Computed values

AuZr on a ZrO$_2$ substrate was studied in r2SCAN with HSE06 band edges (remark: a learned potential made the glass; doubtful), where its hole barrier height equals 4.19 eV. Within r2SCAN+rVV10 with HSE06 band edges, ZrO$_2$ (111) (Fm$\bar{3}$m) contacted by CoPt (001) (P4/mmm), fit 2 (remark: this method failed a lab check: a barrier's change between two metals on one substrate) is found to have a hole barrier height of 3.63 eV. Within r2SCAN+rVV10 with HSE06 band edges, Bi$_2$Se$_3$ (0001) (R$\bar{3}$m) contacted by Pb (111) (Fm$\bar{3}$m) (remark: this method failed a lab check: a barrier's change between two metals on one substrate) is found to have a hole barrier height of 1.22 eV. Within r2SCAN with hybrid band edges, a 4H-SiC channel with a Ti$_{0.6}$La$_{0.4}$O$_{1.54}$N$_{0.17}$ dielectric (remark: a learned potential made the glass) is found to have a hole injection barrier of 1.56 eV. CuIr on an Al$_2$O$_3$ substrate was studied in r2SCAN with HSE06 band edges (remark: a learned potential made the glass; doubtful), where its hole barrier height equals 3.85 eV. Be3Nb on amorphous ZrO2 was studied in r2SCAN with HSE06 band edges (remark: a learned potential made the glass; doubtful), where its hole barrier height equals 4.06 eV. Within r2SCAN with HSE06 band edges, Ti3Y on amorphous Al2O3 (remark: a learned potential made the glass; doubtful) is found to have a hole barrier height of 4.84 eV. Pm-3m Ti3AlN(100) on R-3m TlBiS2(0001), fit 2 was studied in r2SCAN+rVV10 with HSE06 band edges (remark: this method failed a lab check: a barrier's change between two metals on one substrate), where its hole barrier height equals 0.997 eV. a GaN channel with an Al$_{0.6}$Sn$_{0.4}$O$_{1.24}$N$_{0.31}$ dielectric was studied in r2SCAN with hybrid band edges (remark: a learned potential made the glass), where its hole injection barrier equals 0.316 eV. Within r2SCAN with hybrid band edges, amorphous LaYO3 on 4H-SiC (remark: a learned potential made the glass) is found to have a hole injection barrier of 2.29 eV. Within r2SCAN with HSE06 band edges, InZr on amorphous ZrO2 (remark: a learned potential made the glass; doubtful) is found to have a hole barrier height of 4.10 eV. Within r2SCAN with HSE06 band edges, RuTi on an Al$_2$O$_3$ substrate (remark: a learned potential made the glass; doubtful) is found to have a hole barrier height of 4.40 eV. Au$_3$Ru on a SiO$_2$ substrate was studied in r2SCAN with HSE06 band edges (remark: a learned potential made the glass; doubtful), where its hole barrier height equals 4.42 eV. Os$_3$Mn on an Al$_2$O$_3$ substrate was studied in r2SCAN with HSE06 band edges (remark: a learned potential made the glass; doubtful), where its hole barrier height equals 3.82 eV. Within r2SCAN with hybrid band edges, a GaN channel with a PrYO$_3$ dielectric (remark: a learned potential made the glass; 4f levels left out) is found to have a hole injection barrier of 0.474 eV.